DFT results

compound & case & functional & remark & reaction energy of ligand uptake [eV] \\
\hline
fluorinated bixbyite In2O3(111), with 3.4 F per nm² & reaction In(hfac)* + F* + Hhfac(g) → In(hfac)2* + HF(g) at a top In atom (originally bonded to 3 O and 3 F), 1.78 nm² cell & ωB97M-V//r²SCAN+rVV10 & not checked against measurements; a state may be metastable & 0.19 \\
NiCl2(10-14) & reaction Ni* + PF3(g) → Ni(PF3)* at a top Ni atom (originally bonded to 5 Cl), 1.44 nm² cell & HSE06-D3(BJ)//r²SCAN+rVV10 & not checked against measurements & -0.65 \\
HfF$_{4}$(100) carrying one additional HfF$_{4}$ formula unit & reaction Hf(acac)2* + F* + Hacac(g) → Hf(acac)3* + HF(g) at the added Hf atom (originally bonded to 6 F), 1.52 nm² cell & rev-vdW-DF2//r²SCAN+rVV10 & not checked against measurements; a state may be metastable; crowded by its periodic images & -0.09 \\
bare monoclinic ZrO2(-111) & reaction Zr* + Htfac(g) → Zr(tfac)* + H* (on O) (tfac = trifluoroacetylacetonate) at a top Zr atom (originally bonded to 6 O), 1.33 nm² cell & rev-vdW-DF2//r²SCAN+rVV10 & not checked against measurements & -2.34 \\
MgCl$_{2}$(10-14) facet & reaction Mg(NH2)* + Cl* + NH3(g) → Mg(NH2)2* + HCl(g) at a top Mg atom (originally bonded to 5 Cl), 1.56 nm² cell & ωB97M-V//r²SCAN+rVV10 & not checked against measurements & 1.05 \\
non-crystalline AlF$_{3}$ & reaction Al* + F* + HBr(g) → AlBr* + HF(g) at a top Al atom (originally bonded to 5 F), 1.39 nm² cell & HSE06-D3(BJ)//r²SCAN+rVV10 & not checked against measurements; one site of one small amorphous model & 0.24 \\
fluorinated (10-10)-oriented wurtzite ZnO, fluorine areal density 11.9×10¹⁴ cm⁻² & reaction Zn* + F* + Hdmae(g) → Zn(dmae)* + HF(g) (dmae = 2-dimethylaminoethoxide) at a top Zn atom (originally bonded to 4 F and 1 O), 1.34 nm² cell & ωB97M-V//r²SCAN+rVV10 & not checked against measurements; the surface is metastable, as it has a lower form & -1.03 \\
MgF2(110) & reaction Mg* + F* + HCl(g) → MgCl* + HF(g) at a top Mg atom (originally bonded to 5 F), 1.58 nm² cell & rev-vdW-DF2//r²SCAN+rVV10 & not checked against measurements; a state may be metastable & 0.91 \\
HfF$_{4}$(100) carrying one additional HfF$_{4}$ formula unit & reaction Hf* + F* + SiH4(g) → HfH* + SiH3F(g) at the added Hf atom (originally bonded to 6 F), 1.52 nm² cell & ωB97M-V//r²SCAN+rVV10 & not checked against measurements & 0.85 \\
fluorinated β-phase Ga$_{2}$O$_{3}$(010) with 11.6 F per square nanometre & reaction Ga(acac)* + F* + Hacac(g) → Ga(acac)2* + HF(g) at a top Ga atom (originally bonded to 3 F and 2 O), 1.37 nm² cell & RPBE//r²SCAN+rVV10 & not checked against measurements; a state may be metastable; the surface is metastable, as it has a lower form & 1.12 \\
F-terminated α-Al$_{2}$O$_{3}$(0001) (10.2 F/nm²) & reaction Al* + F* + C2H6(g) → Al(C2H5)* + HF(g) at a top Al atom (originally bonded to 3 F and 3 O), in a rebuilt form of the surface, 1.37 nm² cell & r²SCAN+rVV10 & not checked against measurements; a state may be metastable; the starting site has a lower form; the surface has many rebuilt forms, and lower ones may exist & 1.93 \\
bare m-ZrO$_{2}$(-111) surface & reaction Zr(OCH3)2* + CH3OH(g) → Zr(OCH3)3* + H* (on O) at a top Zr atom (originally bonded to 6 O), 1.33 nm² cell & rev-vdW-DF2//r²SCAN+rVV10 & not checked against measurements; a state may be metastable & -0.90 \\
ZnF2(110) with one added ZnF2 unit & reaction ZnCl* + F* + HCl(g) → ZnCl2* + HF(g) at the added Zn atom (originally bonded to 5 F), 1.65 nm² cell & rev-vdW-DF2//r²SCAN+rVV10 & not checked against measurements & -0.34 \\
non-crystalline HfO$_{2}$ with 6.7 F atoms per square nanometre & reaction Hf* + F* + HNMe2(g) → Hf(NMe2)* + HF(g) at a top Hf atom (originally bonded to 5 F and 1 O), 1.19 nm² cell & ωB97M-V//r²SCAN+rVV10 & not checked against measurements; one patch of a glass that a learned potential made; the surface is metastable, as it has a lower form & 0.72 \\
Co(0001) slab with an adatom & reaction CoCl2(CO)* + CO(g) → CoCl2(CO)2* at the added Co atom (originally bonded to 3 Co), 1.31 nm² cell & r²SCAN+rVV10 & not checked against measurements; a state may be metastable & -1.43 \\
CuCl(110) facet & reaction Cu* + CNCH3(g) → Cu(CNCH3)* at a top Cu atom (originally bonded to 3 Cl), 1.60 nm² cell & r²SCAN+rVV10 & not checked against measurements; the whole slab distorted, so it may not be the real surface & -1.51 \\
(100)-oriented β-ZrF$_{4}$ surface & reaction Zr* + F* + Htfac(g) → Zr(tfac)* + HF(g) (tfac = trifluoroacetylacetonate) at a top Zr atom (originally bonded to 6 F), 1.54 nm² cell & r²SCAN+rVV10 & not checked against measurements & -0.85 \\
CoCl$_{2}$(10-14) facet & reaction Co* + Cl* + Hhfac(g) → Co(hfac)* + HCl(g) at a top Co atom (originally bonded to 5 Cl), 1.49 nm² cell & HSE06-D3(BJ)//r²SCAN+rVV10 & not checked against measurements & 0.57 \\
fivefold-coordinated site on ScF$_{3}$(100) & reaction Sc(CH3)2* + F* + CH4(g) → Sc(CH3)3* + HF(g) at a top Sc atom (originally bonded to 5 F), 1.62 nm² cell & HSE06-D3(BJ)//r²SCAN+rVV10 & not checked against measurements & 2.76 \\
fivefold-coordinated site on GaF$_{3}$(01-12) & reaction Ga(CH3)2* + F* + CH4(g) → Ga(CH3)3* + HF(g) at a top Ga atom (originally bonded to 5 F), 2.01 nm² cell & rev-vdW-DF2//r²SCAN+rVV10 & not checked against measurements; a state may be metastable & 1.92 \\
clean bixbyite Y$_{2}$O$_{3}$(111) & reaction Y(hfac)* + Hhfac(g) → Y(hfac)2* + H* (on O) at a top Y atom (originally bonded to 5 O), 1.94 nm² cell & rev-vdW-DF2//r²SCAN+rVV10 & not checked against measurements; a state may be metastable & -1.96 \\
bare rutile SnO2(110) & reaction Sn* + Hacnac(g) → Sn(acnac)* + H* (on O) (acnac = 4-iminopent-2-en-2-olate) at a top Sn atom (originally bonded to 5 O), 1.29 nm² cell & rev-vdW-DF2//r²SCAN+rVV10 & not checked against measurements; sensitive to the slab's thickness & -2.51 \\
CuI(110) facet & reaction Cu(CO)* + CO(g) → Cu(CO)2* at a top Cu atom (originally bonded to 3 I), 1.52 nm² cell & rev-vdW-DF2//r²SCAN+rVV10 & not checked against measurements; a state may be metastable; includes a rearrangement of the surface & -0.34 \\
α-PdCl2(110) & reaction Pd* + Cl* + Hacac(g) → Pd(acac)* + HCl(g) at a top Pd atom (originally bonded to 4 Cl), 1.55 nm² cell & HSE06-D3(BJ)//r²SCAN+rVV10 & not checked against measurements; a state may be metastable & 1.23 \\